DFT results

the Ba2Si5N8 (001) surface (#31) (terminated by Si over Ba, from the bulk band edges) was studied in DFT-HSE06, where its ionization potential (IP) equals 3.7 eV. P at the S position (PS) in potassium niobium sulfide (KNbS2) (#194) was studied in r2SCAN with HSE06 band edges, where its E(0/-) - E_VBM equals 0.06 eV and its E_CBM - E(0/-) equals 1.23 eV. Within DFT-r2SCAN, the (100) surface of Au2InGa (P21/m) (ending in Ga over In) is found to have an outward displacement of the outermost Ga atoms relative to the slab centre of -0.45 Å. The (100) face of barium scandium oxide (BaScO3) (#221) (terminated by ScO2 over BaO and, on the other side, terminated by BaO over ScO2) was studied in DFT-r2SCAN, where its average surface energy of the two slab faces equals 0.92 J m⁻² and its average of the principal surface stresses (mean of both faces, tension positive) equals 1.4 N/m. Within DFT-r2SCAN, a dilute Fe solute in ZrCu4Ag (F-43m) (remark: it replaces Cu; with a chemical potential of -0.18 eV for the replaced atom) is found to have a dissolution energy from the elemental solute of 0.54 eV. N at the O position (NO) in copper oxide (Cu2O3) (#43) (16b (0.02, 0.33, 0.12)) was studied in r2SCAN with HSE06 band edges, where its number of unpaired electrons (q = +1) equals 0.00 and its number of unpaired electrons (q = 0) equals 1. Interstitial H in AcScF6 (R-3) (in the growth that favours it most) was studied in r2SCAN with HSE06 band edges, where its formation energy at the VBM for charge state +1 equals -3.92 eV, its formation energy at the VBM for charge state 0 equals 2.96 eV and its formation energy at the VBM for charge state -1 equals 8.54 eV. The (100) face of Mg-Ga compound Mg8Ga (#139) (terminated by half a layer of Mg2Ga over 2 Mg) was studied in DFT-r2SCAN, where its mean of the two principal surface stresses (tension positive) equals 0.7 N/m. A neutral vacancy on the Cu sublattice (VCu) in thiospinel CuIr2S4 (Cu-rich conditions) was studied in DFT-r2SCAN, where its unrelaxed defect formation energy equals 1.56 eV and its ΔM_tot equals 0.0 μB. Within DFT-HSE06, the H-S pair (H(i)–S(Ge)) in Ge is found to have a binding energy for S(Ge)^0 + H(i)^+ → (S(Ge)–H(i))^+ (energy cost of separating the pair) of 1.79 eV. Within DFT-r2SCAN, Sc3AsS2 (#164) is found to have an E_f of -1.9 eV atom⁻¹. Ge vacancy in Ca4GeP4 (P42/nmc) (in the growth that favours it most) was studied in r2SCAN with HSE06 band edges (remark: further charges may be stable), where its formation energy at the VBM for charge state -3 equals 4.65 eV and its formation energy at the VBM for charge state -4 equals 5.34 eV. Within DFT-r2SCAN, europium-intercalated graphite (EuC6) is found to have a net magnetization of 0.0 μ_B/atom. A Zn-on-S antisite (ZnS) in 8H-ZnS (#186) (2b site (1/3, 2/3, 0.22), under the growth conditions most favorable for the defect) was studied in r2SCAN with HSE06 band edges, where its formation energy at the VBM for charge state +2 equals -0.55 eV, its formation energy at the VBM for charge state +1 equals 1.15 eV, its formation energy at the VBM for charge state 0 equals 3.07 eV, its formation energy at the VBM for charge state -1 equals 5.90 eV and its formation energy at the VBM for charge state -2 equals 9.31 eV. Within DFT-HSE06, the ordered In0.75Al1.25O3 (100) surface (#230) (terminated by half a layer of InAl over 2 O, from the bulk band edges) is found to have an electron affinity χ of 4.0 eV. The (10-1) face of lanthanum titanium oxide (La2Ti2O7) (#4) (terminated by O over O) was studied in DFT-r2SCAN, where its surface formation energy equals 1.1 J m⁻². Within DFT-r2SCAN, the (100) surface of orthorhombic BaF2 (Pnma) (ending in F over F and 2 Ba, from the bulk band edges) is found to have an electron affinity χ of 0.1 eV. C at the As position (CAs) in BaGe2As2 (#105) was studied in r2SCAN+rVV10 with HSE06 band edges, where its E(0/-) - E_VBM equals 0.01 eV and its E_CBM - E(0/-) equals 0.69 eV. Cl at the O position (ClO) in InGeO3 (#162) was studied in DD-RSH-CAM, where its E(+/0) - E_VBM equals 4.04 eV and its E_CBM - E(+/0) equals 0.05 eV. Yb on Ag's site in Ag2ZnIn2S5 (Cm) (site 2a at 0 0 0) was studied in r2SCAN with HSE06 band edges (remark: further charges may be stable), where its E(2+/+) - E_VBM equals 0.31 eV and its E_CBM - E(2+/+) equals 0.93 eV. The (110) surface of Cu2SiSe2S (Cmc21) (ending in SiSeS over Cu, from the bulk band edges) was studied in DFT-HSE06, where its ionization potential (IP) equals 5.7 eV. Within DFT-HSE06, Ba on Hf's site next to Zr on Hf's site in monoclinic HfO2 (P21/c) is found to have a binding energy for Ba(Hf)^2- + Zr(Hf)^0 → (Ba(Hf)–Zr(Hf))^2- (energy cost of separating the pair) of 0.04 eV. Within DFT-HSE06, the alpha-SrMnO3 (10-10) surface (#194) (terminated by half a layer of Sr2O2 over 2 O, from the bulk band edges) is found to have an ionization potential (IP) of 5.7 eV. The (112) face of calcium zinc oxide (Ca3ZnO4) (#123) (terminated by CaO over CaZnO2, from the bulk band edges) was studied in DFT-r2SCAN, where its electron affinity χ equals 1.1 eV.